[r2SCAN+rVV10] bare Cu(111) slab, H2O adsorbed on a full inhibitor layer of ethanethiol (bound by EtSH → C2H5S* + ½ H2; 6.1 per nm²), A = 1.48 nm² per cell: Δμ per cell on adsorption (positive for positive end outward) = -0.32 e Å, Δφ on adsorption = 0.39 eV, zero-point energy correction to the adsorption energy = 0.04 eV, entropy change upon adsorption within the harmonic approximation, T = 250 °C, p = 1 bar = -89 J/(mol K)
[r2SCAN+rVV10] amorphous Al2O3 film surface with an areal OH density of 7.2/nm², dicarbonyl(methylcyclopentadienyl)(nitrosyl)molybdenum adsorbed, A = 1.11 nm² per cell (remark: one patch of a glass that a learned potential made; the slab has a lower form): Δμ per cell on adsorption (positive for positive end outward) = 0.31 e Å, zero-point energy correction to the adsorption energy = 0.03 eV, entropy change upon adsorption within the harmonic approximation, T = 250 °C, p = 1 bar = -201 J/(mol K)